According to optB88-vdW, MoSCl [F-43m, No. 216] has a net spin moment of 0.00 μB per atom.
At the r2SCAN+rVV10 level, TiRb$_{2}$I$_{2}$Br$_{4}$ [I4/mmm, No. 139] shows a net spin moment of 0.00 μB per atom.
At the r2SCAN+rVV10 level, InZnYTe$_{3}$ [Cmcm, No. 63] shows a net spin moment of 0.00 μB per atom.
According to DFT (r2SCAN), Ta$_{2}$Mn$_{4}$O$_{9}$ [Cc, No. 9] has a net spin moment of 0.00 μB per atom.
According to DFT (r2SCAN), InFeMgS$_{4}$ [Imma, No. 74] has a net spin moment of 0.00 μB per atom.
At the DFT (r2SCAN) level, Ga$_{3}$PtMn$_{5}$ [C2/m, No. 12] shows a net spin moment of 0.00 μB per atom.
At the r2SCAN+rVV10 level, AgCa2SbSe4 [Cmmm] shows a net spin moment of 0.00 μB per atom.
According to DFT (r2SCAN), PtAc$_{2}$Si$_{3}$ [P6/mmm, No. 191] has a net spin moment of 0.00 μB per atom.